Calculated properties

With r2SCAN+rVV10, we obtain for monoclinic ReFrBr6 in C2/c a mean Bader basin volume (Fr) of 39.4 Å³, a mean Bader basin volume (Re) of 14.3 Å³ and a mean Bader basin volume (Br) of 33.5 Å³.
Calculations on orthorhombic Al2Pt6Ni in Fmmm with DFT (r2SCAN) yield a nearest neighbours (Pt–Al) of 2.56 Å and a nearest neighbours (Ni–Pt) of 2.61 Å.
Calculations on calcite-type chromium borate with r2SCAN+U yield an electron mass (in the ab plane) of 2.1 m_e and an electron mass (along c) of 2.2 m_e.
Calculations on trigonal Pd6Ca2Ge in P-3m1 with DFT (r2SCAN) yield a mean interband ε2 from 800 to 2500 nm of 28.
With r2SCAN+U, we obtain for SrLa2Co3O9 in P-1 a nearest neighbours (Co–O) of 1.86 Å, a nearest neighbours (La–O) of 2.43 Å and a nearest neighbours (Sr–O) of 2.52 Å.
With DFT (r2SCAN), we obtain for the 237Np Mössbauer parameters of orthorhombic NpCuNaSe3 in Cmcm an isomer shift against NpAl2 (Np) of 4 mm/s.
With DFT (r2SCAN), we obtain for Sc3PtGa2AlGe2 in Amm2 a computed band gap of 0.00 eV.
Calculations on rhombohedral HfLi2I6 in R-3 with r2SCAN shifted to the HSE06 gap+SOC yield a computed onset above band gap of 0.13 eV, an onset of direct absorption at 10 per μm of 3.04 eV, a direct absorption at 589 nm of 0.00 per μm and an efficiency of an ideal solar cell 0.5 μm thick by direct absorption of 7.5 %.
With DFT (r2SCAN), we obtain for tetragonal Ni4Sc5Y in P4/mmm a plasma frequency of 4.75 eV, a rms Fermi velocity of 4.17 ×10⁵ m/s, a resistivity times mean free path of 9.71 ×10⁻¹⁶ Ω m², a lowest plasma frequency of 4.30 eV, a highest plasma frequency of 4.95 eV and a resistivity times mean free path along best axis of 9.03 ×10⁻¹⁶ Ω m².
Calculations on C15H18O4 in P21 with r2SCAN+rVV10 yield an energy above hull of 163 meV/atom, a cohesive energy of 4.84 eV/atom and a density of 1.33 g/cm³.
With r2SCAN+rVV10, we obtain for monoclinic C10H14N8NiO2 in C2/m a field gradient Vzz (Ni) of 1.53 ×10²¹ V/m², a field gradient's asymmetry (Ni) of 0.68, a quadrupole coupling size (Ni) of 6.01 MHz, a highest NQR line (Ni) of 3.23 MHz, a field gradient Vzz (O) of -11.0 ×10²¹ V/m² and a field gradient's asymmetry (O) of 0.78.
Calculations on Sr3Bi9Ta7SiO36 in P1 with DFT (r2SCAN) yield a formation energy of -2.46 eV/atom.
With r2SCAN shifted to the HSE06 gap, we obtain for monoclinic CuTiF6 (copper(II) hexafluorotitanate) in C2/c a refractive index at long wavelengths of 1.58, an electronic permittivity of 2.51, a refractive index at 589 nm of 1.60, a birefringence at long wavelengths of 0.037, a birefringence at 589 nm of 0.038 and a Abbe number of 52.
Calculations on Ho5Mg24 in I-43m with DFT (r2SCAN) (remark: metallic, and in good metals electrons carry most of the heat) yield a bulk over shear modulus of 1.76, a longitudinal sound speed of 4.73 km/s, a transverse sound speed of 2.69 km/s, a mean sound speed of 2.99 km/s, a Debye temperature of 307 K and a minimum lattice thermal conductivity of 0.67 W/(m K).
With r2SCAN+rVV10 shifted to the HSE06 gap, we obtain for HgP2 in R3m a computed onset above band gap of 0.30 eV, an onset of direct absorption at 10 per μm of 1.21 eV, a direct absorption at 589 nm of 42 per μm and an efficiency of an ideal solar cell 0.5 μm thick by direct absorption of 19.2 %.
Calculations on hexagonal CuLaP in P-6m2 with DFT (r2SCAN) yield an electrons per atom (filled shells, La 5d) of 2.3, a band centre from the Fermi level (filled shells, La 5d) of -2.68 eV, an electrons per atom (filled shells, La 4f) of 0.2, a band centre from the Fermi level (filled shells, La 4f) of -2.43 eV, an electrons per atom (filled shells, Cu 3d) of 9.7 and a band centre from the Fermi level (filled shells, Cu 3d) of -3.76 eV.